DFT results

Calculations on the (10-10) facet of Zr3PtNi2Zn3 (P-62m) (6.0 Å film) with r²SCAN+rVV10 yield an E_vac − EF of 3.69 eV.
Calculations on the (110) surface of ThIrBi (F-43m) (7.2 Å film) with r2SCAN (remark: doubtful) yield an E_vac − EF of 3.57 eV.
With r2SCAN, we obtain for the (110) facet of CrIrCo2 (Cmcm) (8.8 Å film) (remark: doubtful) an E_vac − EF of 4.86 eV.
With r2SCAN, we obtain for a (100) film of TaWAu (about 8 Å thick, with Ag for the outermost Au) an E_vac − EF of 4.11 eV.